1. clean Ru(0001), reaction AlMe3 → C3H8Al* + H* (by C-H scission; AlMe3 = trimethylaluminium) at a full inhibitor layer of aniline (bound by aniline → C6H6N* + ½ H2; 1.9 per nm²), at a gas pressure of 10 Pa, in a 1.57 nm² simulation cell: transition-state theory on optB88-vdW//r²SCAN+rVV10 (remark: not checked against measurements; an unconfirmed saddle; other bonds change too; with estimated vibrations) Arrhenius activation energy of the reaction from the adsorbed state at 250 °C 0.62 eV, log10 of the forward rate constant from the adsorbed state (s⁻¹) at 250 °C 7.1, common logarithm of the rate coefficient for the reverse process (per second) at 250 °C 6.9, log10 γ (γ = reaction probability per collision) at 250 °C 0.0